Rh₃Cu₂ [R3̄m] by GGA-PBEsol => average DOS within approximately ±0.2 eV of the Fermi level 1.045 states/eV per atom
TlInSe [C2/m], (001) in-plane biaxial strain of +1% by GGA-PBEsol => average DOS within approximately ±0.2 eV of the Fermi level 0.249 states/eV per atom, E_strain 0.269 meV per atom, ⟨σ∥⟩ (tension positive) 0.239 GPa
strontium copper oxychloride [I4/mmm], +2% [110] uniaxial strain by LDA => average DOS within approximately ±0.2 eV of the Fermi level 0.137 states/eV per atom, E_strain 3.496 meV per atom, uniaxial stress σ (positive in tension) 3.405 GPa
NbSnPtTe6 [R3], +2% biaxial strain in the (0001) plane by optB88-vdW => average DOS within approximately ±0.2 eV of the Fermi level 0.458 states/eV per atom
La4Zn2Mg [R-3m], on the lattice of La4Zn2Al by SG4 => average DOS within approximately ±0.2 eV of the Fermi level 1.142 states/eV per atom
Mg₂NiAl [P6₃/mmc], -0.75% [11̄00] uniaxial strain by HSE => average DOS within approximately ±0.2 eV of the Fermi level 0.256 states/eV per atom, E_strain 0.174 meV per atom, uniaxial stress σ (positive in tension) -0.615 GPa
Ca₂AgPd₃Al₄ [P4̄m2], in the unit cell of Sr₂AgPd₃Al₄ by r²SCAN => average DOS within approximately ±0.2 eV of the Fermi level 0.478 states/eV per atom
GaSnBi [I4mm], -1% biaxial strain in the (100) plane by mBEEF => average DOS within approximately ±0.2 eV of the Fermi level 0.493 states/eV per atom, mean Fermi velocity ⟨vF⟩ 11.17 10⁵ m/s
Ni₂AuSn [Ama2], under 4 GPa by r2SCAN+SOC => average DOS within approximately ±0.2 eV of the Fermi level 0.612 states/eV per atom
Ta₂HfS₂Se₄ [P3m1] by LDA => average DOS within approximately ±0.2 eV of the Fermi level 0.599 states/eV per atom
Ag₂In₂GaSn₃ [C222], (100) in-plane biaxial strain of +2% by HSEsol (remark: doubtful: it relaxed to a cell whose proportions differ from the given one's by over 8%) => average DOS within approximately ±0.2 eV of the Fermi level 0.332 states/eV per atom, E_strain 3.891 meV per atom, ⟨σ∥⟩ (tension positive) 1.602 GPa
Ru₃Ni [Pmm2], (001) in-plane biaxial strain of -1.5% by WC => average DOS within approximately ±0.2 eV of the Fermi level 1.032 states/eV per atom, mean Fermi velocity ⟨vF⟩ 3.383 10⁵ m/s